Simulation summary

At the r2SCAN level, V$_{2}$Ni (I4/mcm, #140) shows a ΔH$_{f}$ of -0.08 eV atom⁻¹.
At the r²SCAN+rVV10 level, Tl$_{2}$BaS$_{2}$ (R$\bar{3}$m, #166) shows a ΔH$_{f}$ of -1.23 eV atom⁻¹.